First-principles data

PBEsol run on RhCo [C2/m], (001) surface, 12.9 Å film finished: average nearest-neighbor distance = 2.497 angstrom, film thickness measured between the outermost atomic centers = 11.66 angstrom, shortest interatomic distance = 2.455 angstrom
HISS run on (110) ordered Ta₀.₅Nb₀.₅W surface [Fm3̄m], 6.8 Å film (remark: doubtful: it includes the strain energy of another functional's geometry) finished: surface energy per unit area = 3.43 J m⁻²
PBEsol run on (110) TaWMoSi₆ surface [I4mm], 4.5 Å film finished: D(E) averaged from about 0.2 eV below to about 0.2 eV above EF = 0.732 states/eV per atom
r2SCAN0 run on stannite Cu2HgGeS4 [I-42m], Pd substituting for Cu, 1 in 8 (remark: doubtful) finished: total spin moment ms of the cell = 1 μ_B, largest local magnetic moment (spin contribution) = 0.473 μ_B